Simulation summary

With hybrid DFT (HSE06), we obtain for osmium at the titanium position (Os(Ti)) in tetragonal strontium titanium trioxide (I4/mcm) (charge +3, spin 1/2, about C1 symmetry, nucleus: Os with 6 O at 1.82 to 1.89 Å, part of the defect and with the most spin) (remark: transition-metal guests' couplings missed their lab check; much of the isotropic part may be the PAW potential's error; the PAW potential made test molecules' isotropic parts too large; some of the distortion may be the host's own; the orbital term is left out, and may be large; the isotropic part lacks core polarization; in a test radical the isotropic part was over 25% off the all-electron value) an isotropic hyperfine parameter a of ¹⁸⁹Os of -321 MHz.